Computed values

Crystal  Symmetry  System  Theory  Calculated widest gap in the density of states around E_F [eV]  Calculated energy separation between the highest filled and lowest empty states [eV]  lab value
rhombohedral ordered Ge1.5Si1.5N4  No. 166  -  DFT (LDA)  1.766  1.766  -
orthorhombic HfSiO4  No. 65  neutral Si vacancy (V(Si)), supercell size: 24 atoms  RPBE  2.637  0.000  undoped HfSiO4 (amorphous): band gap 6.0 eV
tetragonal PbSe  No. 139  biaxially strained by +1% in the (001) plane  DFT-HSE06  0.829  0.829  unstrained PbSe (Fm-3m): band gap 0.28 eV (direct)
rhombohedral ordered AlP0.5As0.5  No. 160  -  HSE06@PBE  2.040  2.040  -